- unsupported (111) nanosheet comprising 5 cationic layers of orthorhombic Pca21-ZrO₂, polar axis c, 1×2 cell, with 1 × (F⁻ added on the positive face and O replaced by F on the negative face) per 92 Å² cell: PBEsol on r2SCAN+rVV10 geometries (remark: not checked against measurements) energy of the parent bulk crystal relative to the bulk monoclinic (P21/c) phase 52.3 meV per cation, ΔE_vac (P+ surface minus P− surface) -0.48 eV